- triclinic LiNaK4P18 in No. 1: DFT-r2SCAN net spin moment 0.0 μB/atom
- rhombohedral InZn2PSe2 in No. 160, temperature: 300: r2SCAN+rVV10 phonon thermal conductivity along the c axis at 300 K from r2SCAN Boltzmann transport calculations 12.22 W m⁻¹ K⁻¹
- HgGe2(BO3)2 in P21/c: DFT-HSE06 volume 21 Å³ per atom
- tetragonal In2ZnGeN4 in No. 121: HISS theoretical HISS band gap 2.27 eV, theoretical HISS minimum direct gap minus fundamental gap 0.00 eV